With LAK on r2SCAN geometries, we obtain for a Ga atom (bonded to 6 O; to 5 O without the defect; 3.65 Å from the defect) at interstitial H (charge -1; as H on metal; nearest metals Ga at 1.8 Å, In at 2.0 Å, In at 2.7 Å, In at 3.0 Å and Ga at 3.0 Å) in amorphous phase of In-Ga-Zn-O with 2:2:1 cation stoichiometry (remark: such values missed their lab check; a learned potential made the glass; usually not the lowest form at this charge) a C_Q(⁷¹Ga) of -17.9 MHz.
Calculations on an O atom (bonded to 1 In, 1 Ga and 1 Zn; 3.18 Å from the defect) at an O vacancy holding one H (charge +1; as H on metal; the missing O was bonded to 2 Ga and 1 Zn; nearest metals Ga at 1.9 Å, Zn at 2.4 Å, Ga at 2.9 Å, Ga at 3.0 Å and In at 3.5 Å) in InGaZnO$_4$ with an amorphous structure with DFT (r2SCAN) (remark: not checked against measurements; a learned potential made the glass; without the cell's charged background, about 0.2 eV higher per unit of positive charge; with the core hole its sign may differ) yield an initial-state O 1s binding energy relative to the average for oxygen in the defect-free film of 0.34 eV and a defect-induced initial-state shift in the O 1s binding energy of the same atom of 0.14 eV.
Calculations on OH/IrSi(011), Si-terminated (axes b < a < c) (1.57 nm² cell) with RPBE//rev-vdW-DF2 (remark: not checked against measurements; the surface itself rearranges; at best metastable in rev-vdW-DF2; may be far too high, as forms that rebuild the surface were set aside; the thin slab's top layer has slid) yield a mean reaction energy per adsorbate for forming the adlayer from H$_2$O(g) and H$_2$(g), at 15.9 nm⁻² of 0.03 eV.
Calculations on cleavage along the (110) plane of Al$_3$Sc (Pm-3m) (L12 structure, cut between atomic planes 1.44 Å apart, with Al and Sc outermost on one side and Al on the other) with DFT (r2SCAN) yield an energy per unit area to pull the two half-crystals rigidly apart by 1.4 Å of 2.152 J m⁻², an energy per unit area to pull the two half-crystals rigidly apart by 1.9 Å of 2.612 J m⁻², an energy per unit area to pull the two half-crystals rigidly apart by 2.6 Å of 2.968 J m⁻², an energy per unit area to pull the two half-crystals rigidly apart by 3.6 Å of 3.179 J m⁻² and an unrelaxed cleavage energy at full separation of 3.271 J m⁻².
With transition-state theory on rev-vdW-DF2//r2SCAN+rVV10, we obtain for the reaction HfCpCl3 → Hf(C5H5)Cl2* + Cl* (HfCpCl3 = trichloro(cyclopentadienyl)hafnium) at a full inhibitor layer of acetic acid (bound by AcOH → C2H3O2* + ½ H2; 7.6 per nm²), less one molecule per cell, on bare Ru(0001) (1.57 nm² cell, gas at 10 Pa) (remark: not checked against measurements; from a constrained structure, not a true saddle; the final products' energy is unknown; the inhibitors move aside, over an unknown barrier; with estimated vibrations) a log10 of the net turnover frequency in s⁻¹ at 150 °C, neglecting competing reactions of -36.1, a log10 of the net turnover frequency in s⁻¹ at 250 °C, neglecting competing reactions of -29.6 and a log10 of the net turnover frequency in s⁻¹ at 350 °C, neglecting competing reactions of -25.2.
Calculations on a surface Al atom (bonded to 6 Ni and 4 Al, and to O of the adsorbate; 0.1 Å above the adsorbate-free surface's top heavy atom; one of 2 alike) beside intact adsorbed W(CO)6 on clean (110) surface of NiAl (coverage 1.08 per nm²) with r2SCAN+rVV10 (remark: at best metastable, as a reacted form is lower) yield a shortest Al-Ni bond distance of 2.41 Å, a longest Al-Ni bond distance of 2.61 Å, a minimum Al–Al bond length of 2.80 Å, a max. Al-Al bond distance of 3.02 Å and a d(Al–O_ads) of 1.96 Å.
With hybrid DFT (HSE06), we obtain for gold at an interstitial site (Au$_{i}$) in α-quartz SiO$_2$ (charge 0, spin 1/2, about C1 symmetry, nucleus: O with 2 Si at 1.62 to 1.70 Å, 2.58 Å from the atom with the most spin) (remark: this charge is never the stable one) an oxygen-17 hyperfine interaction tensor eigenvalue closest to zero of -46.1 MHz, an oxygen-17 hyperfine interaction tensor eigenvalue with the middle absolute value of -46.5 MHz, a ¹⁷O A-tensor eigenvalue of largest magnitude of -120 MHz and a core-polarization contribution to the ¹⁷O isotropic hyperfine coupling constant of 20.1 MHz.
With r2SCAN+rVV10, we obtain for (001)-oriented polar orthorhombic Hf$_{0.5}$Zr$_{0.5}$O$_2$ (space group Pca2_1) between short-circuited (111)-oriented aluminum electrodes (8 cation planes thick, ordered alloy, fcc Al strained to fit the film, abrupt single-domain model, polarization counted from cubic fluorite) (remark: not checked against measurements; the electrode is strained by up to 6.9%) a mid-film out-of-plane polarization as a fraction of the bulk value of 103 %.
With r2SCAN+rVV10, we obtain for N$_2$H$_4$ on hydroxylated bixbyite Y$_2$O$_3$(111) with 3.1 bridging OH per nm² (coverage 0.52 per nm², intact) (remark: not checked against measurements) an adsorption energy E$_{ads}$ (negative = exothermic) of -1.28 eV.
Calculations on a free-standing 1.21 nm diameter [110] nanowire of IrAl (Pm-3m) (36 atoms per repeat, as Al18Ir18) with RPBE on rescaled r2SCAN geometries (remark: functionals differ widely on its moments) yield a N(E$_F$) of 0.899 states/(eV atom).
With ωB97X-D3(BJ), we obtain for gaseous Cu(OH) (name: hydroxocopper) an E$_{ZPE}$ of 0.325 eV.
With PBE0-D3(BJ), we obtain for the gas-phase reaction NbI5 + H2O → NbI4(OH) + HI (remark: not checked against measurements) a ΔH$_{rxn}$ at 298 K of 8.3 kJ mol⁻¹ and a ΔS of reaction at T = 298 K and p = 1 bar of 14 J/(mol K).
With HISS, we obtain for Ag on Hf's site in monoclinic HfO2 (P21/c) (net spin 0 μB at charge +1 and 1 μB at charge 0) (remark: one charge is never the lowest (negative U); one vibration describes it poorly; from an extrapolated curve; such values missed their lab check) a S (q = +1, from the q = 0 geometry) of 49.
With rev-vdW-DF2, we obtain for the reaction Ni(CH2CHCH2)2* → Ni(CH2CHCH2)(CH2CHCH)* + H* on Si-terminated NiSi2(111) a length of the breaking C-H bond in the transition state of 1.62 Å, a TS imaginary mode frequency with a frozen slab (absolute value) of 1151 cm^-1, a Q$_{ads}$^TS (Bader, net) of -1.95 e and a ZPE correction to the forward barrier of -0.20 eV.
Calculations on gaseous IrO(OH)⁻ (doublet, anion of: hydroxooxoiridium) with ωB97M-V//ωB97X-D3(BJ) yield an E$_{elec}$(S = 3/2) − E$_{elec}$(S = 1/2) of 0.51 eV.
With ωB97M-V without VV10//ωB97X-D3(BJ), we obtain for gaseous SnMe3(SiH3) (name: trimethyl(silyl)tin) an electric dipole moment of 0.85 D.
With optB88-vdW//rev-vdW-DF2, we obtain for the reaction Ti(CH3)Cl3(g) + 7/2 SiH4(g) → TiSi2(s) + 3/2 SiCl2(g) + 13/2 H2(g) + CH4(g) (remark: this method missed its lab check, putting depositions too far uphill) an electronic energy of reaction of 1.10 eV, a free energy change of the reaction at 200 °C, 1 bar of each gas of -1.39 eV, a free energy change of the reaction at 300 °C, 1 bar of each gas of -1.87 eV and a free energy change of the reaction at 400 °C, 1 bar of each gas of -2.37 eV.
With rev-vdW-DF2, we obtain for the bond scission of adsorbed CH$_3$CH$_2$OH that gives CH$_3$CH$_2$O* and H* on copper (111) (remark: not checked against measurements) a reaction energy E$_{rxn}$, non-interacting separate adsorbates of -0.09 eV.
Calculations on the Σ41 (338)[1-10] symmetric tilt grain boundary in bcc Ta with DFT (r2SCAN) (remark: not checked against measurements) yield a work of separation of the perfect crystal along the grain boundary planes of 5.86 J m⁻².
With LC-ωPBE-D3(BJ)/SMD//B3LYP-D4, we obtain for Si-O bond breaking by aqueous N(CH$_3$)$_4$⁺ OH⁻ etchant in the Si(CH$_3$)$_3$-OSiH$_3$ cluster model of low-k carbon-doped oxide (3 further explicit waters, etchant at 1 mol/L, its parts already together, associative path) (remark: this method missed its lab check) a G$_{rel}$ of the reactant complex (RC) at 25 °C, with the infinitely separated reactants set to zero of 24.0 kJ mol⁻¹, a ΔG$_{TS1}$ relative to the sum of the isolated reactants (Si–O bond making, T = 25 °C) of 75.2 kJ mol⁻¹, a G$_{rel}$ of the intermediate (adduct, 25 °C, separated reactants as reference) of 55.7 kJ mol⁻¹, a G$_{rel}$(TS2) at 25 °C (Si–O bond rupture, isolated reactants = 0) of 64.1 kJ mol⁻¹ and a Gibbs free energy change from the separated reactants to the product complex at 25 °C of -3.9 kJ mol⁻¹.
Calculations on HF adsorbed on InP(100)-(2×2), ending in P dimers with one H each (coverage 0.72 per nm², intact) with r2SCAN+rVV10 yield a net atoms-in-molecules (Bader) charge on the adsorbate of -0.07 e and a ΔE$_{vac}$ on adsorption of 0.02 eV.
With transition-state theory on rev-vdW-DF2//r2SCAN+rVV10, we obtain for the reaction AcOH → OAc* + H* (by O-H scission, with the H going to the surface's N; AcOH = acetic acid) on bare TiN(100) slab (1.16 nm² cell, gas at 10 Pa) (remark: this method missed its lab check on sticking probabilities; its electronic state is in doubt; the product can fall back, so it assumes a further step that takes 1 s; the saddle may be that of another motion) a log10 of the net turnover frequency in s⁻¹ at 150 °C, neglecting competing reactions of 4.4, a log10 of the net turnover frequency in s⁻¹ at 250 °C, neglecting competing reactions of 1.4, a log10 of the net turnover frequency in s⁻¹ at 350 °C, neglecting competing reactions of -0.9 and a log10 of the net turnover frequency in s⁻¹ at 450 °C, neglecting competing reactions of -2.6.
With optB88-vdW//rev-vdW-DF2, we obtain for an adlayer of CN on Si-terminated HfSi(210) (axes b < c < a) (1.07 nm² cell) (remark: not checked against measurements; the surface itself rearranges) an adsorbate formation energy, averaged over all adsorbates at 6.5/nm², with respect to CH$_4$(g), NH$_3$(g) and H$_2$(g) of 2.15 eV.
Calculations on the reaction CNC(CH3)NC* → CNC(CH2)NC* + H* on Rh(111) precovered with 9.9 O per nm² (1.01 nm² cell) with RPBE//rev-vdW-DF2 (remark: the layer rearranges into a higher form than its reference, and a lower one may exist; the search may have missed a lower arrangement of the layer) yield an E$_{TS}$ − E$_{IS}$, with the adsorbed reactant as initial state of 2.69 eV, a reverse barrier referenced to the products adsorbed separately of 1.49 eV and an E$_{TS}$(covered) − E$_{TS}$(clean), both relative to the gas phase of 2.70 eV.
With DFT (r2SCAN), we obtain for MoSi$_2$ (I4/mmm) (C11b structure, in shear on (013) along [100], other stresses relaxed) a separation of the molybdenum–silicon neighbours most extended by the load when sheared to 17.5% strain of 2.900 Å, a separation of the molybdenum–silicon neighbours most extended by the load when sheared to 20% strain of 2.982 Å, a separation of the molybdenum–silicon neighbours most extended by the load when sheared to 21% strain of 3.019 Å, a separation of the molybdenum–silicon neighbours most extended by the load when sheared to 21.9% strain of 3.054 Å, a separation of the molybdenum–silicon neighbours most extended by the load when sheared to 22.8% strain of 3.102 Å and a separation of the molybdenum–silicon neighbours most extended by the load when sheared to 24.5% strain of 3.231 Å.
Calculations on substitutional Al on W sites at the (112)[1-10] symmetric tilt grain boundary of C11b-WSi$_2$ (one solute atom per 0.82 nm²) with DFT-PBEsol (remark: not checked against measurements) yield an impurity segregation energy at the most favourable site with respect to a substitutional lattice site in bulk WSi$_2$ (negative = exothermic) of -1.50 eV.
Calculations on the product complex of the gas-phase reaction Hf(CH3O)(MeCp)2(CH3) + C6H5OH → Hf(OC6H5)(MeCp)2(CH3) + CH3OH (singlet; second reactant: a molecular model of a phenolic hydroxyl; surface modeled: an oxidised carbon mask, or a resist) with r2SCAN-D4//ωB97X-D3(BJ) (remark: not checked against measurements) yield a ΔH_298 with respect to the isolated reactants of -40.3 kJ mol⁻¹.
With hybrid DFT (HSE06), we obtain for a phosphorus-for-silicon substitution (P$_{Si}$) in HfSiO$_4$ (I4$_1$/amd) (net spin 0 μB at charge -1 and 1 μB at charge -2) (remark: it has rearranged away from the named sites; one charge is never the lowest (negative U); the host itself traps this carrier about as well) a (−/2−) double acceptor level above the valence band of 7.19 eV and a (−/2−) double acceptor level below the conduction band of 0.05 eV.
Calculations on the reaction Mo(CO)6 → Mo(CO)5* + CO on amorphous TiO2 with 4.1 OH per nm² (1.46 nm² cell) with r2SCAN+rVV10 (remark: one patch of a glass that a learned potential made) yield a d$_{TS}$(Mo–O) of the bond formed in the reaction of 2.76 Å, a d$_{TS}$(Mo–C) of the bond cleaved in the reaction of 2.76 Å, a minimum possible magnitude of the transition state's imaginary frequency of 127 cm^-1 and a zero-point correction to the TS energy referenced to the separated reactants of -0.01 eV.
Calculations on Mo/N-terminated β-Mo$_2$N(001) with adsorbed NH$_3$ with rev-vdW-DF2 (remark: the program warned about an electronic state) yield a shortest N–Mo bond length between adsorbate and surface of 2.27 Å and a longest N-H bond length in the adsorbate of 1.03 Å.
Calculations on Pb2P3O10 (Cm) (r2SCAN structure, axes c < a < b) with HSE06 + Boltzmann transport with a constant mean free path (remark: not checked against measurements) yield an orbital magnetoresistance with the field perpendicular to the current (three-axis average, field × mean free path = 100 T nm) of 1.1 %, an orbital magnetoresistance with the field perpendicular to the current (three-axis average, field × mean free path = 1000 T nm) of 28 %, a longitudinal orbital magnetoresistance Δρ/ρ at Bℓ = 100 T nm, averaged over three axes of 0.64 % and a longitudinal orbital magnetoresistance Δρ/ρ at Bℓ = 1000 T nm, averaged over three axes of 17 %.
With LAK on r2SCAN geometries, we obtain for a Zn atom (bonded to 4 O; to 5 O without the defect; 2.22 Å from the defect) at an O vacancy (charge 0; the missing O was bonded to 2 In, 1 Ga and 1 Zn; nearest metals Ga at 1.7 Å, In at 2.0 Å, In at 2.2 Å, Zn at 2.2 Å and Zn at 3.1 Å) in amorphous phase of In-Ga-Zn-O with 2:1:1 cation stoichiometry (remark: such values missed their lab check; a learned potential made the glass; it may ionize in a larger cell) a C_Q(⁶⁷Zn) of 19.5 MHz.